According to harmonic transition-state theory on r²SCAN+rVV10//rev-vdW-DF2, the elementary step MoF₆* → MoF₅* + F* on Si-covered Mo(321) with 5.4 preadsorbed Si atoms per nm² (supercell area of 1.11 nm²) (remark: the same calculation in rev-vdW-DF2 missed its lab check on clean surfaces' barriers; may be too fast, as any rise to the separated fragments isn't counted; further bonds break past the saddle) has a log10 of the forward rate coefficient in s⁻¹ at 200 °C of 8.7, a log10 of the forward rate coefficient in s⁻¹ at 300 °C of 9.4, a log10 of the forward rate coefficient in s⁻¹ at 400 °C of 9.9 and a log10 of the probability of reaction per surface impingement from the gas at 300 °C of 0.0.
According to harmonic transition-state theory on optB88-vdW//rev-vdW-DF2, the ligand-loss step Al(dmap)Cl₂* → AlCl₂* + dmap* on the Al-terminated (101̄1) facet of Ni₂Al₃ (dmap: 1-dimethylamino-2-propoxide) (remark: the same calculation in rev-vdW-DF2 missed its lab check on barriers; DFT didn't follow the whole path) has a log10 of the forward rate coefficient in s⁻¹ at 200 °C of 1.7, a log10 of the forward rate coefficient in s⁻¹ at 300 °C of 3.8, a log10 of the forward rate coefficient in s⁻¹ at 400 °C of 5.2, a log10(k_rev/s⁻¹) at 300 °C, per site at unit coverages of 3.8 and a log10 of the probability of reaction per surface impingement from the gas at 300 °C of 0.0.
According to harmonic transition-state theory on r²SCAN+rVV10//rev-vdW-DF2, the bond-breaking step RuCl₂(CO)₃* → RuCl(CO)₃* + chlorine adatom on ruthenium (0001) with a preadsorbed C₂H₅ density of 3.9 nm⁻² (supercell area of 1.02 nm²) (remark: the same calculation in rev-vdW-DF2 missed its lab check on clean surfaces' barriers; the saddle has no imaginary mode on a rigid slab; the layer rearranges into a higher form than its reference, and a lower one may exist; may be too fast, as any rise to the separated fragments isn't counted) has a log10 of the forward rate coefficient in s⁻¹ at 200 °C of 8.7, a log10 of the forward rate coefficient in s⁻¹ at 300 °C of 9.3, a log10 of the forward rate coefficient in s⁻¹ at 400 °C of 9.8 and a common logarithm of the reaction probability per surface collision from the gas phase at 300 °C, layer blocking not included of 0.0.
At the harmonic transition-state theory on rev-vdW-DF2 level, the reaction Rh(EtCp)(cod)* + O* → Rh(EtCp)* + cyclo[CH(O)CH2CH2CHCHCH2CH2CH]* on Rh(211) precovered with 7.9 O per nm² (1.78 nm² cell, cod: 1,5-cyclooctadiene) (remark: this method missed its lab check on clean surfaces' barriers; the layer rearranges into a higher form than its reference, and a lower one may exist; the barrier may be too high, as the path starts above the reactants' lowest state; only an estimate, as no saddle converged; may be too fast, as any rise to the separated fragments isn't counted) shows a log10 of the forward rate constant in site⁻¹ s⁻¹ at 200 °C and unit coverages of -9.6, a log10 of the forward rate constant in site⁻¹ s⁻¹ at 300 °C and unit coverages of -5.4 and a log10 of the forward rate constant in site⁻¹ s⁻¹ at 400 °C and unit coverages of -2.5.
According to harmonic transition-state theory on optB88-vdW//rev-vdW-DF2, the reaction HfHCp(NH)Cl* → HfHCp(NH)* + Cl* on Hf/N-terminated HfN(100) (remark: the same calculation in rev-vdW-DF2 missed its lab check on barriers) has a log10 of the forward rate coefficient in s⁻¹ at 200 °C of 10.0, a log10 of the forward rate coefficient in s⁻¹ at 300 °C of 10.4, a log10 of the forward rate coefficient in s⁻¹ at 400 °C of 10.7 and a log10(k_rev/s⁻¹) at 300 °C, per site at unit coverages of 9.5.
At the harmonic transition-state theory on optB88-vdW//rev-vdW-DF2 level, the surface reaction BH(ads) → B(ads) + H(ads) on Ir(100) (remark: the same calculation in rev-vdW-DF2 missed its lab check on barriers; the saddle is mainly another motion than the bond's breaking) shows a log10 of the forward rate coefficient in s⁻¹ at 200 °C of 10.7, a log10 of the forward rate coefficient in s⁻¹ at 300 °C of 11.1, a log10 of the forward rate coefficient in s⁻¹ at 400 °C of 11.4 and a log10(k_rev/s⁻¹) at 300 °C, per site at unit coverages of 7.7.
According to harmonic transition-state theory on rev-vdW-DF2, the reaction Ni(tmeda)Cl2* + O* → Ni(CH3N(CH3)CH2CHN(CH3)CH3)Cl2* + OH* on Ni(111) (tmeda: tetramethylethylenediamine) (remark: this method missed its lab check on barriers; the barrier may be far too high, as the path may not begin at the reactant's lowest pose; only an estimate, as no saddle converged) has a log10 of the forward rate constant in site⁻¹ s⁻¹ at 200 °C and unit coverages of -5.9, a log10 of the forward rate constant in site⁻¹ s⁻¹ at 300 °C and unit coverages of -2.7, a log10 of the forward rate constant in site⁻¹ s⁻¹ at 400 °C and unit coverages of -0.4 and a log10(k_rev/s⁻¹) at 300 °C, per site at unit coverages of -7.4.
According to harmonic transition-state theory on rev-vdW-DF2, the reaction SiH4* → SiH3* + H* on Si-terminated Mo3Si(110) precovered with 3.7 PF3 per nm² (1.35 nm² cell) (remark: this method missed its lab check on clean surfaces' barriers; the layer rearranges into a higher form than its reference, and a lower one may exist) has a log10 of the forward rate coefficient in s⁻¹ at 200 °C of 11.6, a log10 of the forward rate coefficient in s⁻¹ at 300 °C of 12.0, a log10 of the forward rate coefficient in s⁻¹ at 400 °C of 12.2, a log10(k_rev/s⁻¹) at 300 °C, per site at unit coverages of 12.2 and a common logarithm of the reaction probability per surface collision from the gas phase at 300 °C, layer blocking not included of 0.0.
At the harmonic transition-state theory on rev-vdW-DF2 level, the reaction Co(cyclo[CCHCHCHCH])(Cp)* → Co(Cp)* + cyclo[CCHCHCHCH]* on Al/Co-terminated CoAl(110) (remark: this method missed its lab check on barriers; an adsorbate's ring lies on the surface, and has nearly left its metal; the program warned about an electronic state) shows a log10 of the forward rate coefficient in s⁻¹ at 200 °C of 4.0, a log10 of the forward rate coefficient in s⁻¹ at 300 °C of 5.6 and a log10 of the forward rate coefficient in s⁻¹ at 400 °C of 6.8.
According to harmonic transition-state theory on optB88-vdW//rev-vdW-DF2, the Si₂H₆* → SiH₃SiH₂* + H* step on Ni-terminated δ-Ni₂Si(100), indexed with b < a < c, at an Cl precoverage of 5.7 nm⁻² (supercell area of 1.05 nm²) (remark: the same calculation in rev-vdW-DF2 missed its lab check on clean surfaces' barriers; the layer rearranges into a higher form than its reference, and a lower one may exist; it may split as it lands; the barrier may be too high, as the path starts above the reactants' lowest state; the saddle has no imaginary mode on a rigid slab) has a log10 of the forward rate coefficient in s⁻¹ at 200 °C of 5.3, a log10 of the forward rate coefficient in s⁻¹ at 300 °C of 6.4 and a log10 of the forward rate coefficient in s⁻¹ at 400 °C of 7.2.
According to harmonic transition-state theory on rev-vdW-DF2, the reaction Al(CH3CH(CH2)CH3)2(Me-amd)* → Al(CH3CH(CH2)CH3)(Me-amd)* + CH3CH(CH2)CH3* on Al/Cu-terminated η2-CuAl(001) (axes b < c < a) (Me-amd: N,N'-dimethylacetamidinate) (remark: this method missed its lab check on barriers) has a log10 of the forward rate coefficient in s⁻¹ at 200 °C of 9.5, a log10 of the forward rate coefficient in s⁻¹ at 300 °C of 10.4, a log10 of the forward rate coefficient in s⁻¹ at 400 °C of 11.0, a log10(k_rev/s⁻¹) at 300 °C, per site at unit coverages of 0.8 and a log10 of the probability of reaction per surface impingement from the gas at 300 °C of 0.0.
At the harmonic transition-state theory on r²SCAN+rVV10//rev-vdW-DF2 level, the reaction BH2N(C(CH3)(NCH(CH3)2))(CH(CH3)2)* → iPr-amd* + BH2* on Co(0001) (iPr-amd: N,N'-diisopropylacetamidinate) (remark: the same calculation in rev-vdW-DF2 missed its lab check on barriers; a lower, chelated state may have been missed) shows a log10 of the forward rate coefficient in s⁻¹ at 200 °C of 2.4, a log10 of the forward rate coefficient in s⁻¹ at 300 °C of 4.3 and a log10 of the forward rate coefficient in s⁻¹ at 400 °C of 5.7.
According to harmonic transition-state theory on RPBE//rev-vdW-DF2, the reaction TiCpCl3* → TiCpCl2* + Cl* on Si-terminated C54-TiSi2(111) precovered with 8.8 Si per nm² (supercell area of 1.36 nm²) (remark: may be too fast, as any rise to the separated fragments isn't counted; the reactant is unbound in this method, so this means little) has a log10 of the forward rate coefficient in s⁻¹ at 200 °C of 3.9, a log10 of the forward rate coefficient in s⁻¹ at 300 °C of 5.4 and a log10 of the forward rate coefficient in s⁻¹ at 400 °C of 6.4.
According to harmonic transition-state theory on RPBE//rev-vdW-DF2, the reaction Ti(CH3)Cl3* → Ti(CH2)Cl3* + H* on Al-terminated γ-TiAl(110) precovered with 8.8 H per nm² (supercell area of 1.37 nm²) (remark: may be too fast, as any rise to the separated fragments isn't counted) has a log10 of the forward rate coefficient in s⁻¹ at 200 °C of 0.6, a log10 of the forward rate coefficient in s⁻¹ at 300 °C of 2.8, a log10 of the forward rate coefficient in s⁻¹ at 400 °C of 4.3 and a common logarithm of the reaction probability per surface collision from the gas phase at 300 °C, layer blocking not included of -4.7.
At the harmonic transition-state theory on RPBE//rev-vdW-DF2 level, the reaction RuCp2* → Ru(cyclo[CCHCHCHCH])(Cp)* + H* on Al-terminated RuAl(100) precovered with 3.1 CH3CH(CH2)CH3 per nm² (1.61 nm² cell) (remark: the saddle has no imaginary mode on a rigid slab; may be too fast, as any rise to the separated fragments isn't counted; the reactant is unbound in this method, so this means little) shows a log10 of the forward rate coefficient in s⁻¹ at 200 °C of -7.0, a log10 of the forward rate coefficient in s⁻¹ at 300 °C of -3.7 and a log10 of the forward rate coefficient in s⁻¹ at 400 °C of -1.3.
At the harmonic transition-state theory on rev-vdW-DF2 level, Cl elimination from adsorbed Si₂Cl₆ to adsorbed SiCl₂SiCl₃ on Si-terminated CoSi₂(111) carrying 2.7 EtCp/nm² (supercell area of 1.49 nm²) (remark: this method missed its lab check on clean surfaces' barriers; the barrier may be too high, as the path starts above the reactants' lowest state; the layer rearranges into a higher form than its reference, and a lower one may exist; the barrier may be too low, as DFT didn't follow the whole path; may be too fast, as any rise to the separated fragments isn't counted) shows a log10 of the forward rate coefficient in s⁻¹ at 200 °C of -4.9, a log10 of the forward rate coefficient in s⁻¹ at 300 °C of -1.7, a log10 of the forward rate coefficient in s⁻¹ at 400 °C of 0.6 and a common logarithm of the reaction probability per surface collision from the gas phase at 300 °C, layer blocking not included of -15.3.
According to harmonic transition-state theory on optB88-vdW//rev-vdW-DF2, the reaction Cu(hfac)(cod)* → Cu(cyclo[CCH2CH2CHCHCH2CH2CH])(hfac)* + H* on Al-terminated θ-CuAl2(001) precovered with 21.9 Cu per nm² (1.83 nm² cell, cod: 1,5-cyclooctadiene, hfac: hexafluoroacetylacetonate) (remark: the same calculation in rev-vdW-DF2 missed its lab check on clean surfaces' barriers; the surface itself rearranges; the layer rearranges into a lower form than its reference; an adsorbed state may be short-lived; it may split as it lands; counts from the reactant's rearranged layer; the layer is metastable; may be too fast, as any rise to the separated fragments isn't counted) has a log10 of the forward rate coefficient in s⁻¹ at 200 °C of 3.4, a log10 of the forward rate coefficient in s⁻¹ at 300 °C of 5.0 and a log10 of the forward rate coefficient in s⁻¹ at 400 °C of 6.1.
According to harmonic transition-state theory on rev-vdW-DF2, the reaction Mo(CH3NCH2)(N(CH3)2)* → Mo(N(CH3)2)* + CH3NCH2* on Mo/Si-terminated tetragonal MoSi2(110) (remark: this method missed its lab check on barriers; the saddle has no imaginary mode on a rigid slab; a much lower path may exist) has a log10 of the forward rate coefficient in s⁻¹ at 200 °C of -2.7, a log10 of the forward rate coefficient in s⁻¹ at 300 °C of 0.1, a log10 of the forward rate coefficient in s⁻¹ at 400 °C of 2.1 and a log10(k_rev/s⁻¹) at 300 °C, per site at unit coverages of 4.6.
According to harmonic transition-state theory on RPBE//rev-vdW-DF2, the reaction Al(C2H5)2(Cp)* → Al(C2H5)2* + (Cp)* on Al-terminated NiAl(100) (remark: an adsorbate's ring lies on the surface, and has nearly left its metal; no saddle was found on the path) has a log10 of the forward rate coefficient in s⁻¹ at 200 °C of 13.0, a log10 of the forward rate coefficient in s⁻¹ at 300 °C of 13.1 and a log10 of the forward rate coefficient in s⁻¹ at 400 °C of 13.1.
At the harmonic transition-state theory on optB88-vdW//rev-vdW-DF2 level, the reaction SiH3N(CH3)2* → N(CH3)2* + SiH3* on Ni/Si-terminated NiSi(111) precovered with 0.6 iPr-dad per nm² (1.54 nm² cell, iPr-dad: 1,4-diisopropyl-1,4-diazabutadiene) (remark: the same calculation in rev-vdW-DF2 missed its lab check on clean surfaces' barriers; an adsorbed state may be short-lived; may be too fast, as any rise to the separated fragments isn't counted) shows a log10 of the forward rate coefficient in s⁻¹ at 200 °C of 13.0, a log10 of the forward rate coefficient in s⁻¹ at 300 °C of 13.0 and a log10 of the forward rate coefficient in s⁻¹ at 400 °C of 13.0.
According to harmonic transition-state theory on optB88-vdW//rev-vdW-DF2, the reaction AlH3(N(CH3)3)* → AlH3* + N(CH3)3* on Al/Rh-terminated RhAl(110) precovered with 3.0 PF3 per nm² (supercell area of 1.01 nm²) (remark: the same calculation in rev-vdW-DF2 missed its lab check on clean surfaces' barriers; no saddle, and the path may rise further; may be too fast, as any rise to the separated fragments isn't counted) has a log10 of the forward rate coefficient in s⁻¹ at 200 °C of 1.1, a log10 of the forward rate coefficient in s⁻¹ at 300 °C of 3.5, a log10 of the forward rate coefficient in s⁻¹ at 400 °C of 5.2 and a common logarithm of the reaction probability per surface collision from the gas phase at 300 °C, layer blocking not included of 0.0.
According to harmonic transition-state theory on optB88-vdW//rev-vdW-DF2, the reaction Al(CH₃O)Cl* → AlCl* + CH₃O* on Al-terminated D0₂₃-ZrAl₃(110) (remark: the same calculation in rev-vdW-DF2 missed its lab check on barriers) has a log10 of the forward rate coefficient in s⁻¹ at 200 °C of 4.8, a log10 of the forward rate coefficient in s⁻¹ at 300 °C of 6.1, a log10 of the forward rate coefficient in s⁻¹ at 400 °C of 7.0 and a log10(k_rev/s⁻¹) at 300 °C, per site at unit coverages of 9.3.
At the harmonic transition-state theory on r²SCAN+rVV10//rev-vdW-DF2 level, H transfer to the surface (SiH₄* → SiH₃* + H*) on the Si-terminated NbSi₂(101̄2) slab with a preadsorbed I layer of 5.2 atoms nm⁻² (supercell area of 1.53 nm²) (remark: the same calculation in rev-vdW-DF2 missed its lab check on clean surfaces' barriers; the layer rearranges into a higher form than its reference, and a lower one may exist; the surface itself rearranges) shows a log10 of the forward rate coefficient in s⁻¹ at 200 °C of 10.8, a log10 of the forward rate coefficient in s⁻¹ at 300 °C of 11.2 and a log10 of the forward rate coefficient in s⁻¹ at 400 °C of 11.5.
At the harmonic transition-state theory on optB88-vdW//rev-vdW-DF2 level, the reaction Sc(Me-amd)3* → Sc(CH3NC(CH3)NCH2)(Me-amd)2* + H* on Al/Sc-terminated Al3Sc(111) precovered with 15.3 Al per nm² (2.03 nm² cell, Me-amd: N,N'-dimethylacetamidinate) (remark: the same calculation in rev-vdW-DF2 missed its lab check on clean surfaces' barriers; the surface itself rearranges; the layer rearranges into a higher form than its reference, and a lower one may exist; may be too fast, as any rise to the separated fragments isn't counted) shows a log10 of the forward rate coefficient in s⁻¹ at 200 °C of -2.0, a log10 of the forward rate coefficient in s⁻¹ at 300 °C of 0.5, a log10 of the forward rate coefficient in s⁻¹ at 400 °C of 2.3 and a log10 of the probability of reaction per surface impingement from the gas at 300 °C of 0.0.